{"compound": "non-crystalline In-Zn oxide of metal composition In:Zn = 2:1", "system": "In atom (bonded to 5 O; to 6 O without the defect; 2.77 Å from the defect) at an O vacancy holding one H (charge +1; as H on metal; the missing O was bonded to 4 In; nearest metals In at 2.1 Å, In at 2.2 Å, In at 2.4 Å, In at 2.8 Å and Zn at 3.7 Å)", "method": "HSE06 on r²SCAN geometries", "remark": "such values missed their lab check, which had only other elements; a learned potential made the glass; the structure isn't a minimum in HSE06", "¹¹⁵In nuclear quadrupole coupling constant (C_Q) [MHz]": -105}
{"compound": "amorphous In-Ga-Zn oxide (In:Ga:Zn = 4:1:1)", "system": "In atom (with a share of the trapped electrons; neighbours O at 2.08, 2.18 and 2.32 Å; H at 2.19 Å; nearest metal In at 2.90 Å; 1.64 Å from the defect) at an O vacancy holding one H (charge -1; as H on metal; the missing O was bonded to 4 In; nearest metals In at 1.6 Å, In at 2.0 Å, In at 2.3 Å, In at 2.7 Å and In at 3.8 Å)", "method": "LAK on r²SCAN geometries", "remark": "such values missed their lab check, which had only other elements; a learned potential made the glass; it may ionize in a larger cell; metals trap two of the electrons, and in HSE06 such forms are almost never as stable as charge +1", "¹¹⁵In nuclear quadrupole coupling constant (C_Q) [MHz]": -272, "EFG asymmetry parameter η": 0.61}
{"compound": "amorphous oxide with a metal composition of In:Ga:Zn = 10:1:1", "system": "In atom (bonded to 6 O at 2.11 to 2.26 Å), pristine structure from quench run 7", "method": "r²SCAN", "remark": "such values missed their lab check, which had only other elements; a learned potential made the glass", "¹¹⁵In nuclear quadrupole coupling constant (C_Q) [MHz]": -97, "EFG asymmetry parameter η": 0.48}
{"compound": "amorphous In-Ga-Zn oxide (In:Ga:Zn = 1:4:1)", "system": "In atom (bonded to 5 O at 2.07 to 2.17 Å), defect-free, quenched sample 5", "method": "HSE06 on r²SCAN geometries", "remark": "such values missed their lab check, which had only other elements; a learned potential made the glass", "¹¹⁵In nuclear quadrupole coupling constant (C_Q) [MHz]": -212}
{"compound": "amorphous oxide with a metal composition of In:Ga:Zn = 5:1:6", "system": "In atom (with a share of the trapped electrons; neighbours O at 2.20, 2.20, 2.21 and 2.60 Å; nearest metal In at 3.06 Å; 1.67 Å from the defect) at an O vacancy (charge 0; the missing O was bonded to 2 In and 2 Zn; nearest metals In at 1.7 Å, Zn at 1.7 Å, In at 2.4 Å, Zn at 2.7 Å and Zn at 3.1 Å)", "method": "HSE06 on r²SCAN geometries", "remark": "such values missed their lab check, which had only other elements; a learned potential made the glass", "¹¹⁵In nuclear quadrupole coupling constant (C_Q) [MHz]": -284, "EFG asymmetry parameter η": 0.62}
{"compound": "amorphous oxide with a metal composition of In:Ga:Zn = 5:1:3", "system": "In atom (bonded to 6 O; 2.97 Å from the defect) at interstitial H (charge +1; as a hydroxyl; nearest metals Zn at 2.4 Å, Ga at 2.4 Å, In at 2.4 Å, In at 2.5 Å and Zn at 2.6 Å)", "method": "HSE06 on r²SCAN geometries", "remark": "such values missed their lab check, which had only other elements; a learned potential made the glass", "¹¹⁵In nuclear quadrupole coupling constant (C_Q) [MHz]": -164}
{"compound": "amorphous In-Ga-Zn oxide (In:Ga:Zn = 2:3:1)", "system": "In atom (bonded to 6 O at 2.13 to 2.29 Å), defect-free, quenched sample 6", "method": "HSE06 on r²SCAN geometries", "remark": "such values missed their lab check, which had only other elements; a learned potential made the glass", "¹¹⁵In nuclear quadrupole coupling constant (C_Q) [MHz]": 101}
{"compound": "non-crystalline In-Ga oxide of metal composition In:Ga = 2:1", "system": "In atom (bonded to 6 O; 2.78 Å from the defect) at interstitial H (charge +1; as a hydroxyl; nearest metals In at 2.6 Å, In at 2.8 Å, In at 2.8 Å, Ga at 3.3 Å and In at 3.6 Å)", "method": "LAK on r²SCAN geometries", "remark": "such values missed their lab check, which had only other elements; a learned potential made the glass; the sign means little, as η is near 1", "¹¹⁵In nuclear quadrupole coupling constant (C_Q) [MHz]": -238}
{"compound": "non-crystalline In-Ga oxide of metal composition In:Ga = 3:1", "system": "In atom (bonded to 5 O; 2.98 Å from the defect) at interstitial H (charge +1; as a hydroxyl; nearest metals Ga at 2.2 Å, In at 2.6 Å, In at 3.0 Å, Ga at 3.1 Å and In at 3.2 Å)", "method": "r²SCAN", "remark": "such values missed their lab check, which had only other elements; a learned potential made the glass", "¹¹⁵In nuclear quadrupole coupling constant (C_Q) [MHz]": 191, "EFG asymmetry parameter η": 0.35}
{"compound": "In2O3 in the amorphous state", "system": "In atom (bonded to 6 O; 2.59 Å from the defect) at an O vacancy (charge +2; the missing O was bonded to 3 In; nearest metals In at 2.3 Å, In at 2.3 Å, In at 2.6 Å, In at 3.0 Å and In at 3.5 Å)", "method": "r²SCAN", "remark": "such values missed their lab check, which had only other elements; a learned potential made the glass; includes a lasting rearrangement of the glass", "¹¹⁵In nuclear quadrupole coupling constant (C_Q) [MHz]": 206, "EFG asymmetry parameter η": 0.70}
{"compound": "non-crystalline In-Ga oxide of metal composition In:Ga = 1:1", "system": "In atom (bonded to 5 O and 1 H; to 6 O without the defect; 2.01 Å from the defect) at an O vacancy holding one H (charge -1; as H on metal; the missing O was bonded to 2 In and 2 Ga; nearest metals Ga at 1.9 Å, In at 2.1 Å, In at 2.2 Å, Ga at 2.3 Å and Ga at 3.6 Å)", "method": "LAK on r²SCAN geometries", "remark": "such values missed their lab check, which had only other elements; a learned potential made the glass; metals trap two of the electrons, and in HSE06 such forms are almost never as stable as charge +1", "¹¹⁵In nuclear quadrupole coupling constant (C_Q) [MHz]": -187}
{"compound": "amorphous oxide with a metal composition of In:Ga:Zn = 3:1:1", "system": "In atom (bonded to 6 O; 3.69 Å from the defect) at an O vacancy holding one H (charge -1; as H on metal; the missing O was bonded to 2 In and 1 Ga; nearest metals In at 2.0 Å, Ga at 2.2 Å, In at 2.3 Å, In at 3.4 Å and Ga at 3.6 Å)", "method": "LAK on r²SCAN geometries", "remark": "such values missed their lab check, which had only other elements; a learned potential made the glass; metals trap two of the electrons, and in HSE06 such forms are almost never as stable as charge +1", "¹¹⁵In nuclear quadrupole coupling constant (C_Q) [MHz]": -244}
{"compound": "amorphous In-Ga oxide (In:Ga = 1:2)", "system": "In atom (neighbours O at 2.05, 2.06, 2.10, 2.18 and 2.27 Å; nearest metal Ga at 3.25 Å; 2.58 Å from the defect) at interstitial H (charge +1; as a hydroxyl; nearest metals Ga at 2.4 Å, In at 2.6 Å, Ga at 3.1 Å, Ga at 3.2 Å and In at 3.2 Å)", "method": "r²SCAN", "remark": "such values missed their lab check, which had only other elements; a learned potential made the glass; includes a lasting rearrangement of the glass", "¹¹⁵In nuclear quadrupole coupling constant (C_Q) [MHz]": 220, "EFG asymmetry parameter η": 0.42}
{"compound": "amorphous oxide with a metal composition of In:Ga:Zn = 3:2:1", "system": "In atom (bonded to 6 O; 3.81 Å from the defect) at an O vacancy (charge 0; the missing O was bonded to 2 In and 1 Ga; nearest metals In at 1.7 Å, In at 1.9 Å, Ga at 2.6 Å, Ga at 3.1 Å and Ga at 3.4 Å)", "method": "LAK on r²SCAN geometries", "remark": "such values missed their lab check, which had only other elements; a learned potential made the glass", "¹¹⁵In nuclear quadrupole coupling constant (C_Q) [MHz]": -160}
{"compound": "non-crystalline In-Zn oxide of metal composition In:Zn = 1:2", "system": "In atom (bonded to 6 O at 2.06 to 2.22 Å), pristine structure from quench run 5", "method": "HSE06 on r²SCAN geometries", "remark": "such values missed their lab check, which had only other elements; a learned potential made the glass", "¹¹⁵In nuclear quadrupole coupling constant (C_Q) [MHz]": -168}
{"compound": "non-crystalline In-Zn oxide of metal composition In:Zn = 5:1", "system": "In atom (bonded to 5 O; 3.22 Å from the defect) at an O vacancy holding one H (charge +1; as H on metal; the missing O was bonded to 2 In and 1 Zn; nearest metals Zn at 1.9 Å, In at 2.2 Å, In at 2.6 Å, Zn at 2.7 Å and In at 3.3 Å)", "method": "r²SCAN", "remark": "such values missed their lab check, which had only other elements; a learned potential made the glass; includes a lasting rearrangement of the glass", "¹¹⁵In nuclear quadrupole coupling constant (C_Q) [MHz]": -110, "EFG asymmetry parameter η": 0.69}
{"compound": "amorphous In-Ga-Zn oxide (In:Ga:Zn = 2:1:1)", "system": "In atom (bonded to 4 O and 1 H; to 6 O without the defect; 1.94 Å from the defect) at an O vacancy with one H 2.2 Å away (charge -1; as H on metal; the missing O was bonded to 1 In and 2 Ga; the metals nearest to the vacant site are Ga at 1.0 Å, Ga at 1.8 Å, In at 2.7 Å, In at 3.0 Å and Zn at 3.4 Å)", "method": "HSE06 on r²SCAN geometries", "remark": "such values missed their lab check, which had only other elements; a learned potential made the glass; metals trap two of the electrons, and in HSE06 such forms are almost never as stable as charge +1; the sign means little, as η is near 1", "¹¹⁵In nuclear quadrupole coupling constant (C_Q) [MHz]": -217}